Calculated properties

When interstitial Ni in densified vitreous SiO2 (in charge state +3, EF = (E_VBM + E_CBM)/2, averaged over the most favourable site per cell) is calculated with r²SCAN+rVV10 on r²SCAN geometries (remark: not checked against measurements; the glass is a bond-switching model; charge or spin leaves the guest in some cells; an electronic state is unsure), the solution energy (against bulk Ni) is 7.77 eV and the solution energy (against a free Ni atom) is 2.92 eV.
We ran r²SCAN+rVV10 on rescaled r²SCAN geometries on a B interstitial defect (B_i) in ditantalum carbide [P-3m1, #164] (most stable site, B taken from α-rhombohedral B) (remark: not checked against measurements) and found that its solution energy (without zero-point energy) is 0.29 eV.
We ran PBEsol on rescaled r²SCAN geometries on interstitial Cl in V2AlC [P63/mmc] (most stable site, Cl next to 3 Al and 2 V, Cl taken from HCl with release of H2) (remark: not checked against measurements) and found that its solution energy (without zero-point energy) is 3.92 eV and its solution energy (with zero-point energy from r2SCAN) is 3.93 eV.
When an extra Co atom in amorphous SrTiO3 (charge +1, Fermi level at mid-gap, mean over cells' lowest sites) is calculated with DD-PBE0 on r²SCAN geometries (remark: not checked against measurements; a learned potential made the glass), the solution energy (against a free Co atom) is -3.30 eV.
We ran r²SCAN on Na substituting for Ti (NaTi) in TiRu [Pm-3m, #221] (remark: not checked against measurements; may not be converged with the cell's size) and found that its solution energy (against bulk Na and bulk Ti) is 3.56 eV.
When interstitial Ta in HfB2 [P6/mmm] is calculated with RPBE on r²SCAN geometries (remark: not checked against measurements; may not be converged with the cell's size; it pushes an atom of B off its site), the solution energy (against bulk Ta) is 13.91 eV.
We ran optB86b-vdW on r²SCAN geometries on Zn substituting for Ir (ZnIr) in iridium monosilicide [Pnma, #62] (remark: not checked against measurements) and found that its solution energy (against bulk Zn and bulk Ir) is 0.84 eV.
When Ir substituting for Si (IrSi) in nickel monosilicide [Pnma, #62] (chemical potentials bounded by the elemental phases or spontaneous vacancy formation, competing compounds not considered) is calculated with optB86b-vdW on r²SCAN geometries (remark: not checked against measurements), the solution energy (Ni-rich, Ir from bulk Ir) is 1.10 eV and the solution energy (Si-rich, Ir from bulk Ir) is 2.08 eV.
We ran HSE06 on r²SCAN geometries on one Mn atom dissolved in the fluorosilicate dielectric (SiOF) with 7% F (charge 0 e, most stable site in each amorphous cell, cell-averaged) (remark: not checked against measurements; the glass is a bond-switching model) and found that its solution energy (against a free Mn atom) is -0.73 eV.
We ran optB86b-vdW on r²SCAN geometries on Zr substituting for Al (ZrAl) in platinum dialuminide [Fm-3m, #225] (chemical potentials bounded by the elemental phases or spontaneous vacancy formation, competing compounds not considered) (remark: not checked against measurements) and found that its solution energy (Pt-rich, Zr from bulk Zr) is -0.81 eV and its solution energy (Al-rich, Zr from bulk Zr) is 0.52 eV.
We ran optB86b-vdW on r²SCAN geometries on Rh on W's site in WC [P-6m2] (remark: not checked against measurements) and found that its solution energy (against bulk Rh and bulk W) is 2.18 eV.
When Be substituting for Ti (BeTi) in titanium monocarbide [Fm-3m, #225] is calculated with PBEsol on r²SCAN geometries (remark: not checked against measurements), the solution energy (against bulk Be and bulk Ti) is 5.06 eV.
When He trapped at a vacancy of Al in purple gold [Fm-3m, #225] (He in an Al vacancy surrounded by 7 Al and 6 Au, vacancy creation included, He supplied as gas, removed Al to pure Al) is calculated with r²SCAN (remark: not checked against measurements; a site further from the vacancy may bind it more), the solution energy (without zero-point energy) is 2.97 eV and the solution energy (with zero-point energy) is 3.05 eV.
We ran r²SCAN+rVV10 on r²SCAN geometries on an extra Bi atom in amorphous La2O3 (charge +2, Fermi level at mid-gap, mean over cells' lowest sites) (remark: not checked against measurements; a learned potential made the glass; an electronic state is unsure; the glass settled further in some cells) and found that its solution energy (against bulk Bi) is 0.17 eV and its solution energy (against a free Bi atom) is -2.38 eV.
We ran r²SCAN+rVV10 on rescaled r²SCAN geometries on O trapped at a vacancy of Zr in ZrSi2 [Cmcm] (O next to 2 Si, including the vacancy's formation, O taken from O2 gas, removed Zr referred to the pure element) (remark: not checked against measurements) and found that its solution energy (without zero-point energy) is 1.52 eV and its solution energy (with zero-point energy from r2SCAN) is 1.55 eV.
We ran PBEsol on r²SCAN geometries on Ga substituting for vanadium (Ga_V) in divanadium nitride [P-31m, #162] (chemical potentials bounded by the elemental phases or spontaneous vacancy formation, competing compounds not considered) (remark: not checked against measurements) and found that its solution energy (V-rich, Ga from bulk Ga) is 2.68 eV and its solution energy (N-rich, Ga from bulk Ga) is 0.99 eV.